Crystal, Space group, System, Theory, Density of states within about 0.4 eV of the Fermi energy [states/eV per atom], Total spin moment per cell [Bohr magnetons], Largest local magnetic moment (spin contribution) [Bohr magnetons]
delafossite PdCoO2, R-3m, "Cu substituting for Co, 1 in 7", DFT-LDA, 0.545, 0.002, 0.000